Calculated properties

Task: estimate the r²SCAN+rVV10 result for Y₆BiSb₃Se₂ in C2/m.
Answer: abs. cross section per particle volume (small sphere in water, 400–700 nm) 12 μm²/μm³ and abs. cross section per particle volume (small sphere in water, 700–1350 nm) 12 μm²/μm³